{"compound": "Pb4S5Sn", "space_group": "R-3m", "system": "bromine dopant on a sulfur site (Br_S) (site 1 of 3), 20% Br doping", "method": "GGA-PBE", "length of lattice vector a [Å]": 4.142, "c [Å]": 56.94, "average bond length at the dopant site (6 nearest neighbors) [Å]": 3.312, "ΔV/V (per-atom volumes) [%]": 5.688}
{"compound": "B2CoNi", "space_group": "Pmn21", "method": "MACE-MPA-0 (machine-learned potential)", "incompressibility [GPa]": 264}
{"compound": "AlInO3", "space_group": "R32", "method": "GGA-PBEsol", "shear modulus (VRH average) [GPa]": 89.56, "Young's modulus E in the Hill approximation [GPa]": 233.9, "elastic constant C11 [GPa]": 354.0, "elastic constant C12 [GPa]": 170.1, "elastic constant C13 [GPa]": 121.0, "elastic constant C33 [GPa]": 294.8}
{"compound": "Ba2O3Pd", "space_group": "Immm", "system": "(100) surface, 7.7 Å thick film", "method": "GGA-PBE", "electron work function [eV]": 2.0}
{"compound": "GeO4Si", "space_group": "Cmmm", "system": "(100) surface, 12.3 Å thick film", "method": "GGA-PBE", "surface energy per unit area [J/m2]": 1.0}
{"compound": "Ga2InN3", "space_group": "Cmc21", "system": "(100) surface, 14.9 Å thick film", "method": "PET-OMat-S (machine-learned potential)", "surface energy per unit area [J/m2]": 1.5}
{"compound": "Mo3S4Se4W", "space_group": "R3m", "system": "sheet, 2L", "method": "vdW-DF", "remark": "doubtful", "electron affinity (EA) [eV]": 3.8}
{"compound": "CoGePtSi", "space_group": "P21", "method": "PET-OMat-S (machine-learned potential)", "remark": "without LO-TO splitting", "ω_max(Γ) [1/cm]": 376}
{"compound": "Li3Mg2", "space_group": "C2/m", "system": "(100) surface, 14.4 Å film", "method": "GGA-PBE", "remark": "doubtful", "average DOS within approximately ±0.2 eV of the Fermi level [states/eV per atom]": 0.476}
{"compound": "GeSi3", "space_group": "P3m1", "system": "phosphorus dopant on a silicon site (P_Si) (site 5 of 9), 1/27 substitution", "method": "GGA-PBEsol", "remark": "doubtful: it includes the strain energy of another functional's geometry", "substitutional energy [eV]": 0.4}
{"compound": "CdS2Zn", "space_group": "P3m1", "system": "(11-20) surface, 5.9 Å thick film", "method": "HSE06@PBE", "calculated E_g [eV]": 3.3}
{"compound": "CuAg7Cd4", "space_group": "P-3m1", "method": "GGA-PBE", "V/N [Å^3/atom]": 19}
{"compound": "magnesium aluminate", "space_group": "R3m", "system": "nitrogen dopant on an oxygen site (N_O) (site 2 of 4), 1/16 substitution", "method": "GGA-PBE", "substitutional energy [eV]": 6.0}
{"compound": "As3Mo2P", "space_group": "Cm", "system": "silicon dopant on an arsenic site (Si_As) (site 1 of 3), 5.56% Si doping", "method": "GGA-PBEsol", "average DOS within approximately ±0.4 eV of the Fermi level [states/eV per atom]": 0.335}
{"compound": "B2SiV5", "space_group": "Fmmm", "method": "GGA-PBE", "average DOS within approximately ±0.4 eV of the Fermi level [states/eV per atom]": 0.455}
{"compound": "Ge8S4Se3Te", "space_group": "Cm", "method": "PBE0@PBE", "calculated E_g [eV]": 1.8}